Calculations on the (111) surface of Cu6Sn5 (space group C2/c) with RPBE yield a surface energy per unit area of 0.6 J m-2.
With DFT (PBEsol), we obtain for the (1 2 1) face of Ge4 Ti5 (space group Pnma, orthorhombic) a surface energy per unit area of 2.0 J m-2.
Calculations on the (0 1 0) face of Ni5 Po1 Se1 Ta1 (space group Cmmm, orthorhombic) (treated as non-magnetic) with r2SCAN+rVV10 yield a surface energy per unit area of 0.3 J m-2.
With DFT (r2SCAN), we obtain for the (1 1 1) face of Ir1 P1 Rh1 (space group P4/nmm, tetragonal) a surface energy per unit area of 2.1 J m-2.
With DFT (r2SCAN), we obtain for the (10-11) face of Al3 Fe1 Ti2 (space group R-3m, rhombohedral) a surface energy per unit area of 1.7 J m-2.
Calculations on the (1 0 0) face of Cs2 Sn1 Te4 Zr1 (space group P2/m, monoclinic) with r2SCAN+rVV10 yield a surface energy per unit area of 0.3 J m-2.
Calculations on the (118) surface of TmZrGa4 (space group I-4m2) with DFT (r2SCAN) yield a surface energy per unit area of 1.1 J m-2.
Calculations on the (10-14) surface of LaBiMgTiO6 (space group R3) with DFT (r2SCAN) yield a surface energy per unit area of 1.1 J m-2.
Calculations on the (21-31) face of Al1 La3 Mn1 S7 (space group P63, hexagonal) with DFT (r2SCAN) yield a surface energy per unit area of 0.8 J m-2.
With DFT (r2SCAN), we obtain for the (11-20) face of ordered OsGe0.25Si0.75 (space group R3, rhombohedral) (remark: may be polar) a surface energy per unit area of 2.3 J m-2.
With DFT (PBEsol), we obtain for the (001) surface of inverse spinel Mg2TiO4 (space group Imma) a surface energy per unit area of 1.0 J m-2.
Calculations on the (1 0 2) face of As4 Cd2 Ge1 Si1 (space group I-4, tetragonal) with r2SCAN+rVV10 yield a surface energy per unit area of 0.8 J m-2.
With r2SCAN+rVV10, we obtain for the (1 1 0) face of Hg2 In1 Li1 S4 (space group I-4, tetragonal) a surface energy per unit area of 0.6 J m-2.
Calculations on the (1 0 0) face of Cu1 In1 Pt2 Sn2 Zr3 (space group Imm2, orthorhombic) with DFT (r2SCAN) yield a surface energy per unit area of 1.9 J m-2.
With DFT (r2SCAN), we obtain for the (11-20) face of Ga2 Se4 Zr1 (space group P3m1, trigonal) a surface energy per unit area of 0.7 J m-2.
With DFT (r2SCAN), we obtain for the (02-21) face of Al1 Ca1 Na1 O6 Te1 (space group R3, rhombohedral) (remark: may be polar) a surface energy per unit area of 1.5 J m-2.
Calculations on the (0 1 1) face of Ca1 Ge2 Rh3 (space group Imma, orthorhombic) with DFT (r2SCAN) yield a surface energy per unit area of 1.7 J m-2.
Calculations on the (10-11) face of Ir3 O1 Ta2 Ti3 (space group P63/mcm, hexagonal) with DFT (PBEsol) yield a surface energy per unit area of 2.5 J m-2.
With r2SCAN+U, we obtain for the (10-13) surface of CaMnTeO6 (space group P312) (remark: may be polar) a surface energy per unit area of 1.2 J m-2.
Calculations on the (0 0 1) face of Au4 Ta3 (space group P4/nmm, tetragonal) with DFT (r2SCAN) yield a surface energy per unit area of 1.1 J m-2.
With DFT (r2SCAN), we obtain for the (0 0 1) face of As1 Hf1 N1 Sr1 (space group P4/nmm, tetragonal) a surface energy per unit area of 0.4 J m-2.
With DFT (r2SCAN), we obtain for the (11-20) face of N4 Na6 W1 (space group P63mc, hexagonal) a surface energy per unit area of 0.6 J m-2.
With DFT (r2SCAN), we obtain for the (2 0 1) face of Cd1 F6 Zn2 (space group P42/mnm, tetragonal) a surface energy per unit area of 0.6 J m-2.
With DFT (r2SCAN), we obtain for the (10-10) face of Be1 Co3 Ge3 Ni2 (space group P63/mcm, hexagonal) a surface energy per unit area of 1.2 J m-2.
With DFT (r2SCAN), we obtain for the (10-11) face of C1 Si3 Zr5 (space group P63/mcm, hexagonal) a surface energy per unit area of 2.0 J m-2.
With DFT (r2SCAN), we obtain for the (1 0 0) face of Co3 Ge1 Mn2 (space group Cmmm, orthorhombic) a surface energy per unit area of 2.0 J m-2.
With DFT (r2SCAN), we obtain for the (131) surface of AgAlCl4 (space group Cmmm) a surface energy per unit area of 0.1 J m-2.
With DFT (r2SCAN), we obtain for the (010) surface of Cu3SCl2 (space group Imm2) a surface energy per unit area of 0.1 J m-2.
Calculations on the (0 0 1) face of F1 O2 V1 (space group P21/c, monoclinic) with r2SCAN+U+rVV10 yield a surface energy per unit area of 0.3 J m-2.
Calculations on the (1 0 2) face of Li11 N36 Ti24 (space group Pmmm, orthorhombic) with DFT (r2SCAN) yield a surface energy per unit area of 1.2 J m-2.
With DFT (r2SCAN), we obtain for the (1 1 3) face of Pd1 Re2 Ta5 (space group P4/mmm, tetragonal) a surface energy per unit area of 2.9 J m-2.
Calculations on the (1 0 0) face of chalcopyrite AgInTe2 with r2SCAN+rVV10 (remark: perhaps lowered by a distortion) yield a surface energy per unit area of 0.5 J m-2.